compound & space group & case & measured & functional & result \\
\hline
hexagonal NbB$_2$ & - & - & Debye temperature = 720 K (300 K) & PET-OMat-S (machine-learned potential) & elastic constant C44 214.6 GPa; Poisson's ratio (Hill average) 0.193; longitudinal speed of sound in a polycrystal 8.871 km/s; transverse speed of sound in a polycrystal 5.471 km/s; elastic Debye temperature 853.0 K \\
Hf$_3$PtS$_7$Se & P3m1, no. 156 & - & - & MACE-MPA-0+D3(BJ) (machine-learned potential) & elastic constant C44 8.66 GPa; Poisson's ratio (Hill average) 0.254 \\
Ga$_2$Al$_4$N$_3$P$_3$ & P3m1, no. 156 & - & - & PBEsol & elastic constant C44 47.43 GPa; Poisson's ratio (Hill average) 0.290; Vickers hardness (empirical estimate) 8.457 GPa; longitudinal speed of sound in a polycrystal 7.350 km/s; transverse speed of sound in a polycrystal 3.995 km/s; elastic Debye temperature 537.1 K \\
In$_2$Ga$_2$AsSb$_3$ & R-3m, no. 166 & - & - & PBEsol & elastic constant C44 34.91 GPa; Poisson's ratio (Hill average) 0.338; longitudinal speed of sound in a polycrystal 3.651 km/s; transverse speed of sound in a polycrystal 1.809 km/s; elastic Debye temperature 209.3 K \\
ZrNb2Mn3 & I4/mmm & - & - & MACE-MPA-0 (machine-learned potential) & elastic constant C44 55.74 GPa; Poisson's ratio (Hill average) 0.330; longitudinal speed of sound in a polycrystal 5.931 km/s; transverse speed of sound in a polycrystal 2.989 km/s; elastic Debye temperature 404.2 K \\
Ru$_8$Ga & I4/mmm, no. 139 & on the lattice of Cu8Ga & - & PET-OMat-S (machine-learned potential) & elastic constant C44 297.0 GPa; Poisson's ratio (Hill average) 0.316; longitudinal speed of sound in a polycrystal 7.818 km/s; transverse speed of sound in a polycrystal 4.053 km/s; elastic Debye temperature 587.6 K \\
In4PSb3 & I-42m & - & - & SOGGA & elastic constant C44 29.70 GPa; Poisson's ratio (Hill average) 0.301; Vickers hardness (empirical estimate) 3.410 GPa; longitudinal speed of sound in a polycrystal 3.763 km/s; transverse speed of sound in a polycrystal 2.008 km/s; elastic Debye temperature 211.0 K \\
Fe$_5$B$_2$Ga & I4/mcm, no. 140 & - & - & SevenNet-l3i5 (machine-learned potential) & elastic constant C44 83.34 GPa; Poisson's ratio (Hill average) 0.310; longitudinal speed of sound in a polycrystal 5.559 km/s; transverse speed of sound in a polycrystal 2.915 km/s; elastic Debye temperature 444.4 K \\